single nitrogen vacancy near the interface of fully strained Al₀.₂₅Ga₀.₇₅N on (0001)-oriented GaN, 6.2 Å into the GaN from interface 2, the N face, (000-1), of GaN against Al0.25Ga0.75N, at a site bonded to 4 Ga by HSE06 (remark: one site in one model; a metastable level; this method missed its lab check) → Et − Ev (+3/+2), GaN 0.52 eV, (+3/+2) charge transition level below the CBM of GaN 2.69 eV, Et − Ev (+3/+2), Al₀.₂₅Ga₀.₇₅N 0.67 eV, (+3/+2) charge transition level below the CBM of Al₀.₂₅Ga₀.₇₅N 3.04 eV, Et − Ev (+2/+1), GaN 0.42 eV, (+2/+1) charge transition level below the CBM of GaN 2.79 eV